Relaxed structures from a DFT study of these cases:
- a 2-atom Re cluster on bare rutile TiO2(110)
- a single Re adatom on bare rutile TiO2(110)
- a 3-atom Re cluster on bare rutile TiO2(110)
- a 4-atom Re cluster on bare rutile TiO2(110)
- a 5-atom Re cluster on bare rutile TiO2(110)
- a 6-atom Re cluster on bare rutile TiO2(110)

They can include metastable forms and reference structures, such as a clean host or a free molecule. Learned potentials proposed many of the starting structures, and made any amorphous part.

A slab (H12O78Re6Ti36, net moment 2 μB), relaxed in r2SCAN+rVV10 with the first 54 atoms held:
132
Lattice="10.9719 0 0 3.3121 10.4601 0 0 0 28.6" pbc="T T F"
H 0.693 0.504 2
H 3.074 2.247 2
H 5.455 3.991 2
H 7.836 5.734 2
H 10.216 7.477 2
H 12.597 9.221 2
H 6.2 1.511 2.433
O 2.484 1.582 2.391
O 4.865 3.325 2.391
H 8.581 3.255 2.433
H 10.962 4.998 2.433
O 7.245 5.068 2.391
H 2.371 6.741 2.433
O 9.626 6.812 2.391
H 4.751 8.485 2.433
O 12.007 8.555 2.391
H 7.132 10.228 2.433
O 3.415 10.298 2.391
O 6.676 0.872 3.001
O 9.057 2.615 3.001
O 11.438 4.358 3.001
O 2.846 6.102 3.001
O 5.227 7.845 3.001
O 7.608 9.588 3.001
Ti 0 0 4.27
Ti 5.486 0 4.27
O 9.032 0.152 4.27
O 4.321 1.591 4.27
Ti 2.381 1.743 4.27
Ti 7.867 1.743 4.27
O 11.413 1.895 4.27
O 6.701 3.335 4.27
Ti 4.761 3.487 4.27
Ti 10.247 3.487 4.27
O 2.821 3.639 4.27
O 9.082 5.078 4.27
Ti 1.656 5.23 4.27
Ti 7.142 5.23 4.27
O 5.202 5.382 4.27
O 11.463 6.822 4.27
Ti 4.037 6.973 4.27
Ti 9.523 6.973 4.27
O 7.583 7.125 4.27
O 2.871 8.565 4.27
Ti 6.417 8.717 4.27
Ti 11.903 8.717 4.27
O 9.964 8.869 4.27
O 5.252 10.308 4.27
O 6.676 0.872 5.538
O 9.057 2.615 5.538
O 11.438 4.358 5.538
O 2.846 6.102 5.538
O 5.227 7.845 5.538
O 7.608 9.588 5.538
O 0.011 0.003 6.296
O 2.397 1.745 6.301
O 4.778 3.497 6.303
O 7.181 5.258 6.329
O 9.5 6.96 6.321
O 11.904 8.711 6.292
Ti 3.609 2.641 7.437
Ti 13.08 9.564 7.424
O 8.62 0.708 7.544
Ti 1.199 0.879 7.467
O 4.748 1.037 7.539
O 11.006 2.448 7.547
Ti 9.049 2.596 7.523
O 7.131 2.767 7.506
O 2.426 4.196 7.542
Ti 6.034 4.425 7.494
Ti 11.444 4.375 7.511
O 11.89 6.249 7.527
Ti 10.642 7.801 7.475
O 3.277 7.995 7.54
O 5.669 9.749 7.521
Ti 6.67 0.89 7.584
O 9.511 4.497 7.59
O 4.789 5.948 7.579
Ti 2.858 6.105 7.57
O 7.174 7.706 7.625
O 9.559 9.453 7.598
Ti 7.598 9.586 7.55
Ti 8.334 6.091 7.701
Ti 5.223 7.857 7.677
O 2.389 1.724 8.841
O 4.791 3.428 8.846
O 9.598 6.974 8.839
O 11.948 8.733 8.815
O 3.339 10.456 8.833
O 7.125 5.166 8.867
O 9.008 2.549 9.534
O 11.501 4.33 9.494
O 2.825 6.104 9.549
O 7.527 9.715 9.538
O 6.673 1.032 9.593
O 5.137 7.925 9.561
Ti 0.077 0.034 10.629
Ti 2.339 1.678 10.638
Ti 10.265 3.393 10.552
Ti 4.711 3.502 10.62
O 7.576 7.192 10.614
Ti 11.935 8.835 10.593
Ti 5.422 0.149 10.783
O 9.111 5.052 10.816
O 5.072 5.355 10.836
Ti 9.48 7.012 10.844
O 10.004 8.98 10.755
Ti 1.746 5.147 10.89
O 11.552 6.928 10.902
Ti 3.914 7.025 10.922
Ti 6.478 8.752 10.918
O 9.082 0.193 11.002
O 4.276 1.629 11.042
O 11.411 1.917 10.979
O 2.835 3.603 10.999
Ti 7.028 5.379 10.953
O 2.848 8.628 11.007
Ti 7.85 1.672 11.093
O 5.255 10.302 11.119
O 6.497 3.316 11.366
O 6.713 0.707 12.144
O 9.041 2.822 12.125
O 11.351 4.466 12.062
O 2.71 6.174 12.109
O 5.296 7.686 12.141
O 7.776 9.476 12.059
Re 9.47 4.832 12.898
Re 11.069 6.795 12.85
Re 9.688 8.599 12.867
Re 7.149 4.194 13.133
Re 6.178 6.273 13.307
Re 8.403 6.723 13.808

A slab (H12O78Re6Ti36), relaxed in r2SCAN+rVV10 with the first 54 atoms held:
132
Lattice="10.9719 0 0 3.3121 10.4601 0 0 0 28.6" pbc="T T F"
H 0.693 0.504 2
H 3.074 2.247 2
H 5.455 3.991 2
H 7.836 5.734 2
H 10.216 7.477 2
H 12.597 9.221 2
H 6.2 1.511 2.433
O 2.484 1.582 2.391
O 4.865 3.325 2.391
H 8.581 3.255 2.433
H 10.962 4.998 2.433
O 7.245 5.068 2.391
H 2.371 6.741 2.433
O 9.626 6.812 2.391
H 4.751 8.485 2.433
O 12.007 8.555 2.391
H 7.132 10.228 2.433
O 3.415 10.298 2.391
O 6.676 0.872 3.001
O 9.057 2.615 3.001
O 11.438 4.358 3.001
O 2.846 6.102 3.001
O 5.227 7.845 3.001
O 7.608 9.588 3.001
Ti 0 0 4.27
Ti 5.486 0 4.27
O 9.032 0.152 4.27
O 4.321 1.591 4.27
Ti 2.381 1.743 4.27
Ti 7.867 1.743 4.27
O 11.413 1.895 4.27
O 6.701 3.335 4.27
Ti 4.761 3.487 4.27
Ti 10.247 3.487 4.27
O 2.821 3.639 4.27
O 9.082 5.078 4.27
Ti 1.656 5.23 4.27
Ti 7.142 5.23 4.27
O 5.202 5.382 4.27
O 11.463 6.822 4.27
Ti 4.037 6.973 4.27
Ti 9.523 6.973 4.27
O 7.583 7.125 4.27
O 2.871 8.565 4.27
Ti 6.417 8.717 4.27
Ti 11.903 8.717 4.27
O 9.964 8.869 4.27
O 5.252 10.308 4.27
O 6.676 0.872 5.538
O 9.057 2.615 5.538
O 11.438 4.358 5.538
O 2.846 6.102 5.538
O 5.227 7.845 5.538
O 7.608 9.588 5.538
O 2.393 1.726 6.31
O 4.777 3.475 6.303
O 7.16 5.224 6.282
O 9.582 6.998 6.307
O 11.882 8.676 6.324
O 3.326 10.454 6.3
Ti 1.172 0.828 7.443
Ti 3.586 2.607 7.45
Ti 6.012 4.373 7.427
Ti 8.432 6.157 7.445
O 8.63 0.721 7.53
O 4.742 1.031 7.548
O 11.016 2.434 7.534
Ti 9.077 2.589 7.531
O 2.431 4.189 7.542
Ti 11.451 4.361 7.51
O 9.511 4.495 7.538
O 4.813 5.94 7.544
O 3.301 7.981 7.531
Ti 13.027 9.523 7.472
O 5.663 9.732 7.544
O 7.137 2.784 7.555
Ti 2.887 6.099 7.568
O 11.904 6.238 7.61
O 7.161 7.69 7.562
Ti 5.237 7.848 7.63
O 9.548 9.443 7.613
Ti 7.624 9.586 7.568
Ti 6.688 0.881 7.681
Ti 10.743 7.852 7.728
O 4.764 3.475 8.848
O 7.12 5.23 8.817
O 9.462 6.932 8.803
O 11.982 8.789 8.845
O 2.404 1.716 8.863
O 3.371 10.4 8.859
O 9.1 2.535 9.533
O 11.478 4.252 9.483
O 7.508 9.662 9.537
O 6.687 0.977 9.571
O 2.985 6.108 9.567
O 5.156 7.87 9.611
O 11.486 6.817 10.485
O 9.872 8.881 10.513
Ti 2.442 1.723 10.635
Ti 4.723 3.448 10.62
Ti 7.096 5.157 10.593
Ti 3.318 10.42 10.635
Ti 10.357 3.31 10.703
O 9.071 4.991 10.722
Ti 12.628 5.296 10.68
Ti 9.603 6.947 10.824
Ti 8.78 10.349 10.824
O 9.152 0.254 10.926
O 2.831 3.583 10.935
O 7.551 7.046 10.928
O 4.319 1.61 11.014
Ti 7.896 1.821 10.995
O 11.47 1.808 10.978
O 6.646 3.334 10.97
O 5.2 5.299 11.012
Ti 4.111 6.909 11.031
Ti 6.343 8.788 10.955
Ti 11.768 8.775 10.951
O 5.254 10.35 11.089
O 2.946 8.646 11.348
O 9.024 2.914 12.098
O 11.409 4.303 12.082
O 7.706 9.452 12.053
O 6.856 0.735 12.154
O 2.738 6.113 12.203
O 5.389 7.71 12.165
Re 9.317 5.119 12.728
Re 7.865 6.862 12.947
Re 11.718 6.02 13.146
Re 12.875 8.193 13.115
Re 11.212 9.787 13.223
Re 10.121 7.722 13.425

A slab (H12O78Re6Ti36, net moment 2 μB), relaxed in r2SCAN+rVV10 with the first 54 atoms held:
132
Lattice="10.9719 0 0 3.3121 10.4601 0 0 0 28.6" pbc="T T F"
H 0.693 0.504 2
H 3.074 2.247 2
H 5.455 3.991 2
H 7.836 5.734 2
H 10.216 7.477 2
H 12.597 9.221 2
H 6.2 1.511 2.433
O 2.484 1.582 2.391
O 4.865 3.325 2.391
H 8.581 3.255 2.433
H 10.962 4.998 2.433
O 7.245 5.068 2.391
H 2.371 6.741 2.433
O 9.626 6.812 2.391
H 4.751 8.485 2.433
O 12.007 8.555 2.391
H 7.132 10.228 2.433
O 3.415 10.298 2.391
O 6.676 0.872 3.001
O 9.057 2.615 3.001
O 11.438 4.358 3.001
O 2.846 6.102 3.001
O 5.227 7.845 3.001
O 7.608 9.588 3.001
Ti 0 0 4.27
Ti 5.486 0 4.27
O 9.032 0.152 4.27
O 4.321 1.591 4.27
Ti 2.381 1.743 4.27
Ti 7.867 1.743 4.27
O 11.413 1.895 4.27
O 6.701 3.335 4.27
Ti 4.761 3.487 4.27
Ti 10.247 3.487 4.27
O 2.821 3.639 4.27
O 9.082 5.078 4.27
Ti 1.656 5.23 4.27
Ti 7.142 5.23 4.27
O 5.202 5.382 4.27
O 11.463 6.822 4.27
Ti 4.037 6.973 4.27
Ti 9.523 6.973 4.27
O 7.583 7.125 4.27
O 2.871 8.565 4.27
Ti 6.417 8.717 4.27
Ti 11.903 8.717 4.27
O 9.964 8.869 4.27
O 5.252 10.308 4.27
O 6.676 0.872 5.538
O 9.057 2.615 5.538
O 11.438 4.358 5.538
O 2.846 6.102 5.538
O 5.227 7.845 5.538
O 7.608 9.588 5.538
O 2.371 1.715 6.298
O 4.773 3.466 6.298
O 7.165 5.216 6.304
O 9.552 6.966 6.3
O 11.95 8.722 6.297
O 3.33 10.443 6.331
Ti 5.952 4.316 7.427
Ti 8.373 6.127 7.432
Ti 6.681 0.863 7.542
O 4.739 1.009 7.534
Ti 3.497 2.553 7.47
Ti 9.099 2.621 7.493
O 9.512 4.517 7.532
O 4.809 5.929 7.526
O 7.195 7.675 7.533
Ti 5.231 7.832 7.532
Ti 10.824 7.888 7.469
O 9.562 9.425 7.532
Ti 7.638 9.582 7.536
O 8.62 0.725 7.574
Ti 1.164 0.823 7.595
O 11.005 2.47 7.577
O 7.119 2.769 7.555
O 2.412 4.193 7.552
Ti 2.873 6.067 7.551
O 11.909 6.247 7.573
O 3.312 7.969 7.604
Ti 13.142 9.615 7.621
O 5.689 9.717 7.585
Ti 11.442 4.373 7.692
O 2.421 1.748 8.819
O 4.768 3.51 8.821
O 9.534 6.928 8.842
O 11.897 8.675 8.815
O 0.011 0.004 8.861
O 7.154 5.234 8.857
O 6.606 0.871 9.518
O 9.068 2.736 9.495
O 5.304 7.745 9.546
O 11.43 4.416 9.614
O 2.905 5.988 9.589
O 7.679 9.559 9.559
O 8.995 0.173 10.596
Ti 7.823 1.892 10.593
Ti 4.736 3.531 10.595
Ti 7.142 5.254 10.627
Ti 9.53 6.888 10.62
Ti 2.556 1.564 10.745
Ti 6.477 8.696 10.652
O 5.258 10.195 10.689
O 11.476 1.943 10.828
Ti 3.997 6.865 10.836
O 2.879 8.509 10.781
Ti 11.779 8.677 10.764
O 4.481 1.679 10.947
O 6.693 3.384 10.942
Ti 5.605 0.022 11.014
Ti 10.971 0.019 10.95
Ti 10.228 3.444 10.965
O 2.907 3.621 10.987
Ti 1.66 5.184 11.04
O 5.254 5.355 11.03
O 11.389 6.76 10.992
O 7.62 7.09 10.972
O 9.867 8.752 10.971
O 9.039 5.061 11.064
O 9.057 2.382 12.005
O 6.926 0.728 12.092
O 2.767 6.312 12.13
O 11.595 4.097 12.217
O 5.358 7.796 12.182
O 7.511 9.865 12.16
Re 8.915 0.201 12.615
Re 1.289 2.085 12.801
Re 13.563 8.766 12.791
Re 2.858 0.256 13.373
Re 4.976 8.813 13.718
Re 0.121 0.365 13.928

A slab (H12O78Re6Ti36), relaxed in r2SCAN+rVV10 with the first 54 atoms held:
132
Lattice="10.9719 0 0 3.3121 10.4601 0 0 0 28.6" pbc="T T F"
H 0.693 0.504 2
H 3.074 2.247 2
H 5.455 3.991 2
H 7.836 5.734 2
H 10.216 7.477 2
H 12.597 9.221 2
H 6.2 1.511 2.433
O 2.484 1.582 2.391
O 4.865 3.325 2.391
H 8.581 3.255 2.433
H 10.962 4.998 2.433
O 7.245 5.068 2.391
H 2.371 6.741 2.433
O 9.626 6.812 2.391
H 4.751 8.485 2.433
O 12.007 8.555 2.391
H 7.132 10.228 2.433
O 3.415 10.298 2.391
O 6.676 0.872 3.001
O 9.057 2.615 3.001
O 11.438 4.358 3.001
O 2.846 6.102 3.001
O 5.227 7.845 3.001
O 7.608 9.588 3.001
Ti 0 0 4.27
Ti 5.486 0 4.27
O 9.032 0.152 4.27
O 4.321 1.591 4.27
Ti 2.381 1.743 4.27
Ti 7.867 1.743 4.27
O 11.413 1.895 4.27
O 6.701 3.335 4.27
Ti 4.761 3.487 4.27
Ti 10.247 3.487 4.27
O 2.821 3.639 4.27
O 9.082 5.078 4.27
Ti 1.656 5.23 4.27
Ti 7.142 5.23 4.27
O 5.202 5.382 4.27
O 11.463 6.822 4.27
Ti 4.037 6.973 4.27
Ti 9.523 6.973 4.27
O 7.583 7.125 4.27
O 2.871 8.565 4.27
Ti 6.417 8.717 4.27
Ti 11.903 8.717 4.27
O 9.964 8.869 4.27
O 5.252 10.308 4.27
O 6.676 0.872 5.538
O 9.057 2.615 5.538
O 11.438 4.358 5.538
O 2.846 6.102 5.538
O 5.227 7.845 5.538
O 7.608 9.588 5.538
O 2.407 1.737 6.302
O 4.797 3.487 6.319
O 7.16 5.219 6.315
O 9.567 6.979 6.306
O 11.89 8.679 6.301
O 3.331 10.447 6.284
Ti 1.175 0.843 7.428
O 8.622 0.716 7.545
O 4.739 1.026 7.543
O 11.011 2.442 7.534
Ti 3.606 2.6 7.459
O 2.425 4.184 7.529
Ti 11.454 4.344 7.529
Ti 6.014 4.374 7.474
O 4.816 5.936 7.548
Ti 8.432 6.148 7.474
O 7.174 7.688 7.537
Ti 13.037 9.521 7.461
Ti 7.604 9.57 7.528
O 5.672 9.735 7.546
Ti 6.696 0.868 7.567
Ti 9.071 2.61 7.616
O 7.131 2.775 7.557
O 9.511 4.493 7.551
Ti 2.873 6.082 7.569
O 11.903 6.23 7.598
Ti 5.237 7.828 7.618
O 3.306 7.978 7.562
O 9.555 9.44 7.586
Ti 10.734 7.844 7.68
O 0.035 0.011 8.798
O 2.402 1.743 8.848
O 9.478 6.924 8.82
O 11.966 8.747 8.803
O 4.779 3.483 8.869
O 7.157 5.224 8.915
O 11.456 4.26 9.523
O 7.547 9.601 9.521
O 6.642 0.972 9.553
O 9.051 2.614 9.57
O 2.958 6.004 9.555
O 5.25 7.804 9.571
O 11.553 6.791 10.549
Ti 2.412 1.744 10.628
Ti 12.606 5.186 10.638
O 9.984 8.933 10.555
Ti 3.318 10.441 10.577
Ti 8.772 10.424 10.637
Ti 4.772 3.472 10.651
Ti 7.147 5.211 10.699
Ti 9.601 7.007 10.834
O 9.138 0.187 10.881
O 2.96 8.624 10.874
Ti 11.934 8.716 10.866
O 4.332 1.614 10.979
Ti 7.894 1.745 10.993
O 11.486 1.862 10.982
Ti 10.234 3.345 10.957
O 2.869 3.611 10.986
Ti 4.069 6.968 10.993
Ti 6.301 8.715 10.957
O 5.266 10.357 10.974
O 6.686 3.343 11.051
O 5.229 5.333 11.058
O 9.062 5.041 11.153
O 7.565 7.086 11.157
O 9.084 2.543 12.115
O 11.423 4.351 12.093
O 5.187 7.864 12.115
O 7.617 9.546 12.092
O 6.827 0.629 12.169
O 2.682 6.29 12.171
Re 10.318 5.801 12.929
Re 8.667 8.054 12.929
Re 12.225 7.235 13.107
Re 10.609 9.44 13.106
Re 9.902 7.229 14.734
Re 11.911 8.702 14.884

A slab (H12O78Re6Ti36), relaxed in r2SCAN+rVV10 with the first 54 atoms held:
132
Lattice="10.9719 0 0 3.3121 10.4601 0 0 0 28.6" pbc="T T F"
H 0.693 0.504 2
H 3.074 2.247 2
H 5.455 3.991 2
H 7.836 5.734 2
H 10.216 7.477 2
H 12.597 9.221 2
H 6.2 1.511 2.433
O 2.484 1.582 2.391
O 4.865 3.325 2.391
H 8.581 3.255 2.433
H 10.962 4.998 2.433
O 7.245 5.068 2.391
H 2.371 6.741 2.433
O 9.626 6.812 2.391
H 4.751 8.485 2.433
O 12.007 8.555 2.391
H 7.132 10.228 2.433
O 3.415 10.298 2.391
O 6.676 0.872 3.001
O 9.057 2.615 3.001
O 11.438 4.358 3.001
O 2.846 6.102 3.001
O 5.227 7.845 3.001
O 7.608 9.588 3.001
Ti 0 0 4.27
Ti 5.486 0 4.27
O 9.032 0.152 4.27
O 4.321 1.591 4.27
Ti 2.381 1.743 4.27
Ti 7.867 1.743 4.27
O 11.413 1.895 4.27
O 6.701 3.335 4.27
Ti 4.761 3.487 4.27
Ti 10.247 3.487 4.27
O 2.821 3.639 4.27
O 9.082 5.078 4.27
Ti 1.656 5.23 4.27
Ti 7.142 5.23 4.27
O 5.202 5.382 4.27
O 11.463 6.822 4.27
Ti 4.037 6.973 4.27
Ti 9.523 6.973 4.27
O 7.583 7.125 4.27
O 2.871 8.565 4.27
Ti 6.417 8.717 4.27
Ti 11.903 8.717 4.27
O 9.964 8.869 4.27
O 5.252 10.308 4.27
O 6.676 0.872 5.538
O 9.057 2.615 5.538
O 11.438 4.358 5.538
O 2.846 6.102 5.538
O 5.227 7.845 5.538
O 7.608 9.588 5.538
O 2.397 1.729 6.305
O 4.781 3.475 6.287
O 7.193 5.241 6.291
O 9.529 6.953 6.317
O 11.909 8.696 6.328
O 3.312 10.435 6.319
Ti 3.613 2.625 7.436
Ti 6.027 4.396 7.443
O 8.626 0.689 7.545
Ti 1.203 0.852 7.454
O 4.752 1.03 7.546
O 11.026 2.446 7.533
O 2.433 4.194 7.535
Ti 11.463 4.349 7.52
O 4.8 5.953 7.548
Ti 10.666 7.787 7.507
Ti 7.635 9.582 7.517
Ti 13.071 9.557 7.467
O 5.676 9.748 7.543
Ti 6.694 0.873 7.599
Ti 9.082 2.589 7.597
O 7.141 2.755 7.564
O 9.519 4.487 7.601
Ti 2.863 6.104 7.598
Ti 8.353 6.089 7.606
O 11.895 6.242 7.563
O 7.17 7.697 7.589
Ti 5.228 7.848 7.583
O 3.279 7.992 7.555
O 9.558 9.43 7.553
O 4.766 3.476 8.813
O 7.114 5.198 8.78
O 2.39 1.734 8.856
O 9.571 6.991 8.856
O 11.897 8.697 8.935
O 3.315 10.447 8.874
O 11.552 4.318 9.528
O 7.625 9.682 9.525
O 6.733 0.851 9.574
O 9.16 2.447 9.57
O 2.869 6.128 9.572
O 5.124 7.958 9.571
Ti 2.387 1.726 10.627
Ti 4.799 3.493 10.588
O 9.064 4.88 10.551
O 7.418 7.148 10.557
Ti 6.455 8.822 10.649
Ti 3.311 10.442 10.647
Ti 10.38 3.472 10.671
Ti 7.121 5.202 10.717
Ti 11.903 8.696 10.714
Ti 9.387 6.85 10.803
Ti 5.546 0.168 10.941
O 6.646 3.279 10.917
Ti 1.856 5.207 10.931
O 5.15 5.318 10.924
O 4.292 1.624 10.985
Ti 7.913 1.726 11.01
O 11.453 1.84 10.993
O 2.865 3.572 10.985
Ti 4.051 6.997 11.02
O 5.232 10.334 10.99
O 9.067 0.097 11.063
O 2.849 8.587 11.059
O 11.477 6.802 11.194
O 9.97 8.856 11.2
O 6.707 0.907 12.12
O 11.528 4.375 12.087
O 2.905 6.093 12.12
O 7.674 9.633 12.087
O 9.014 2.764 12.201
O 5.371 7.734 12.205
Re 8.625 4.592 12.822
Re 6.987 6.813 12.843
Re 10.546 5.963 12.9
Re 8.885 8.219 12.906
Re 8.153 5.949 14.661
Re 10.157 7.413 14.692

A slab (H12O78Re6Ti36, net moment 0.9 μB), relaxed in r2SCAN+rVV10 with the first 54 atoms held:
132
Lattice="10.9719 0 0 3.3121 10.4601 0 0 0 28.6" pbc="T T F"
H 0.693 0.504 2
H 3.074 2.247 2
H 5.455 3.991 2
H 7.836 5.734 2
H 10.216 7.477 2
H 12.597 9.221 2
H 6.2 1.511 2.433
O 2.484 1.582 2.391
O 4.865 3.325 2.391
H 8.581 3.255 2.433
H 10.962 4.998 2.433
O 7.245 5.068 2.391
H 2.371 6.741 2.433
O 9.626 6.812 2.391
H 4.751 8.485 2.433
O 12.007 8.555 2.391
H 7.132 10.228 2.433
O 3.415 10.298 2.391
O 6.676 0.872 3.001
O 9.057 2.615 3.001
O 11.438 4.358 3.001
O 2.846 6.102 3.001
O 5.227 7.845 3.001
O 7.608 9.588 3.001
Ti 0 0 4.27
Ti 5.486 0 4.27
O 9.032 0.152 4.27
O 4.321 1.591 4.27
Ti 2.381 1.743 4.27
Ti 7.867 1.743 4.27
O 11.413 1.895 4.27
O 6.701 3.335 4.27
Ti 4.761 3.487 4.27
Ti 10.247 3.487 4.27
O 2.821 3.639 4.27
O 9.082 5.078 4.27
Ti 1.656 5.23 4.27
Ti 7.142 5.23 4.27
O 5.202 5.382 4.27
O 11.463 6.822 4.27
Ti 4.037 6.973 4.27
Ti 9.523 6.973 4.27
O 7.583 7.125 4.27
O 2.871 8.565 4.27
Ti 6.417 8.717 4.27
Ti 11.903 8.717 4.27
O 9.964 8.869 4.27
O 5.252 10.308 4.27
O 6.676 0.872 5.538
O 9.057 2.615 5.538
O 11.438 4.358 5.538
O 2.846 6.102 5.538
O 5.227 7.845 5.538
O 7.608 9.588 5.538
O 2.385 1.717 6.313
O 4.779 3.472 6.301
O 7.164 5.221 6.284
O 9.574 6.985 6.288
O 11.906 8.7 6.318
O 3.311 10.444 6.321
Ti 6.001 4.373 7.436
Ti 8.417 6.141 7.439
Ti 1.17 0.837 7.456
Ti 6.702 0.873 7.532
O 4.744 1.032 7.539
O 11.007 2.43 7.54
Ti 3.587 2.606 7.454
O 7.131 2.773 7.542
O 2.436 4.186 7.533
O 4.815 5.936 7.529
Ti 2.872 6.099 7.532
Ti 13.043 9.525 7.507
O 8.628 0.712 7.55
Ti 9.081 2.61 7.62
Ti 11.462 4.335 7.601
O 9.523 4.499 7.564
O 11.899 6.228 7.601
O 7.183 7.695 7.55
Ti 5.253 7.842 7.62
Ti 10.73 7.84 7.628
O 3.303 7.984 7.562
O 9.551 9.438 7.591
Ti 7.608 9.596 7.6
O 5.66 9.734 7.557
O 4.767 3.478 8.849
O 7.144 5.217 8.806
O 9.497 6.937 8.779
O 2.386 1.729 8.868
O 11.944 8.738 8.858
O 3.309 10.446 8.924
O 6.698 0.957 9.523
O 2.964 6.055 9.523
O 9.114 2.593 9.566
O 11.54 4.191 9.562
O 5.25 7.87 9.566
O 7.506 9.699 9.563
Ti 2.381 1.721 10.639
Ti 4.772 3.473 10.625
Ti 7.18 5.236 10.585
O 11.452 6.62 10.559
O 9.79 8.89 10.562
Ti 5.525 0.104 10.674
Ti 1.789 5.207 10.675
Ti 9.509 6.941 10.735
Ti 3.317 10.442 10.701
Ti 11.759 8.588 10.829
Ti 7.926 1.901 10.945
O 9.022 5.01 10.91
Ti 4.226 6.953 10.944
O 7.522 7.06 10.915
O 4.301 1.618 10.986
O 6.671 3.364 10.979
Ti 10.292 3.479 11.018
O 2.862 3.582 10.988
O 5.242 5.315 10.981
Ti 6.445 8.733 11.02
O 11.45 1.84 11.05
O 5.232 10.33 11.051
O 9.044 0.147 11.188
O 2.892 8.549 11.187
O 6.737 0.926 12.085
O 9.09 2.648 12.118
O 2.938 6.114 12.085
O 5.286 7.842 12.119
O 11.404 4.508 12.19
O 7.761 9.483 12.191
Re 11.016 6.347 12.821
Re 9.398 8.557 12.822
Re 12.942 7.725 12.906
Re 11.293 9.977 12.906
Re 10.534 7.691 14.661
Re 12.529 9.152 14.71

A slab (H12O78Re6Ti36, net moment 0.6 μB), relaxed in r2SCAN+rVV10 with the first 54 atoms held:
132
Lattice="10.9719 0 0 3.3121 10.4601 0 0 0 28.6" pbc="T T F"
H 0.693 0.504 2
H 3.074 2.247 2
H 5.455 3.991 2
H 7.836 5.734 2
H 10.216 7.477 2
H 12.597 9.221 2
H 6.2 1.511 2.433
O 2.484 1.582 2.391
O 4.865 3.325 2.391
H 8.581 3.255 2.433
H 10.962 4.998 2.433
O 7.245 5.068 2.391
H 2.371 6.741 2.433
O 9.626 6.812 2.391
H 4.751 8.485 2.433
O 12.007 8.555 2.391
H 7.132 10.228 2.433
O 3.415 10.298 2.391
O 6.676 0.872 3.001
O 9.057 2.615 3.001
O 11.438 4.358 3.001
O 2.846 6.102 3.001
O 5.227 7.845 3.001
O 7.608 9.588 3.001
Ti 0 0 4.27
Ti 5.486 0 4.27
O 9.032 0.152 4.27
O 4.321 1.591 4.27
Ti 2.381 1.743 4.27
Ti 7.867 1.743 4.27
O 11.413 1.895 4.27
O 6.701 3.335 4.27
Ti 4.761 3.487 4.27
Ti 10.247 3.487 4.27
O 2.821 3.639 4.27
O 9.082 5.078 4.27
Ti 1.656 5.23 4.27
Ti 7.142 5.23 4.27
O 5.202 5.382 4.27
O 11.463 6.822 4.27
Ti 4.037 6.973 4.27
Ti 9.523 6.973 4.27
O 7.583 7.125 4.27
O 2.871 8.565 4.27
Ti 6.417 8.717 4.27
Ti 11.903 8.717 4.27
O 9.964 8.869 4.27
O 5.252 10.308 4.27
O 6.676 0.872 5.538
O 9.057 2.615 5.538
O 11.438 4.358 5.538
O 2.846 6.102 5.538
O 5.227 7.845 5.538
O 7.608 9.588 5.538
O 2.394 1.728 6.308
O 4.775 3.477 6.302
O 7.16 5.225 6.282
O 9.58 7.001 6.307
O 11.88 8.677 6.321
O 3.325 10.454 6.297
Ti 1.167 0.829 7.442
Ti 3.586 2.607 7.45
Ti 6.01 4.378 7.427
O 8.629 0.717 7.529
O 11.019 2.43 7.533
Ti 9.071 2.592 7.534
O 2.435 4.185 7.54
Ti 11.449 4.358 7.512
O 9.51 4.499 7.539
O 4.817 5.937 7.543
Ti 8.431 6.159 7.45
O 3.297 7.983 7.534
Ti 13.022 9.524 7.476
O 5.662 9.737 7.542
O 4.74 1.037 7.55
O 7.135 2.788 7.552
Ti 2.883 6.102 7.572
O 11.901 6.241 7.612
O 7.165 7.691 7.56
Ti 5.234 7.847 7.636
O 9.55 9.442 7.618
Ti 7.617 9.586 7.564
Ti 6.687 0.881 7.678
Ti 10.738 7.852 7.718
O 4.767 3.474 8.849
O 7.118 5.229 8.818
O 9.459 6.934 8.805
O 11.98 8.789 8.845
O 2.406 1.715 8.863
O 3.371 10.402 8.856
O 9.099 2.536 9.53
O 11.477 4.253 9.482
O 7.51 9.661 9.539
O 6.689 0.981 9.576
O 2.981 6.109 9.563
O 5.157 7.867 9.609
O 11.485 6.816 10.486
O 9.872 8.88 10.518
Ti 2.443 1.722 10.634
Ti 4.724 3.448 10.62
Ti 7.096 5.159 10.595
Ti 3.319 10.421 10.632
Ti 10.354 3.307 10.696
O 9.071 4.993 10.72
Ti 12.626 5.296 10.69
Ti 9.606 6.944 10.829
Ti 8.773 10.346 10.815
O 9.153 0.256 10.928
O 2.836 3.584 10.938
O 7.546 7.042 10.945
Ti 11.769 8.777 10.946
O 4.319 1.607 11.015
Ti 7.887 1.815 10.998
O 11.471 1.809 10.973
O 6.646 3.336 10.982
O 5.2 5.302 11.011
Ti 4.11 6.911 11.023
Ti 6.344 8.783 10.97
O 5.253 10.349 11.086
O 2.941 8.644 11.335
O 9.03 2.921 12.1
O 11.419 4.297 12.078
O 7.703 9.455 12.056
O 6.863 0.734 12.161
O 2.738 6.117 12.2
O 5.371 7.719 12.164
Re 9.321 5.106 12.731
Re 7.873 6.847 12.966
Re 12.874 8.181 13.106
Re 11.712 6.007 13.15
Re 11.216 9.779 13.227
Re 10.123 7.714 13.435
